Calculated properties

Q: What does HISS give for interstitial O near the interface of amorphous HfO2 on amorphous In3GaZn2O8 (0.9 Å into the amorphous HfO2 from interface 1, bonded to 2 Hf + 1 O at charge +1, bonded to 1 Hf + 1 In + 1 Zn at charge -2) (remark: one site in one model; a metastable level in HSE06; the same calculation in HSE06 missed its lab check)?
A: The trap energy E_T − E_V for the 0/-1 transition, with respect to the a-In3GaZn2O8 valence band is 2.57 eV and the trap energy E_T − E_V for the -1/-2 transition, with respect to the a-In3GaZn2O8 valence band is 1.65 eV.

Q: What does r2SCAN meta-GGA give for an In vacancy with added 2 H near the interface of amorphous Al2O3 on amorphous In3GaZn2O8 (2.3 Å into the amorphous In3GaZn2O8 from interface 1) (remark: one site in one model; the glass itself may hold the carrier; the same calculation in HSE06 missed its lab check)?
A: The trap energy E_T − E_V for the +1/-1 transition, with respect to the a-In3GaZn2O8 valence band is 0.69 eV.